| formula | space group | system | theory | calculated bandgap [eV] |
|---|---|---|---|---|
| ZrNb2Mo | P4/mmm | - | LAK | 0.00 |
| Ti6HfNb2In3 | Cmmm | (001)-plane biaxial strain: +1.2% | r²SCAN+rVV10+SOC | 0.00 |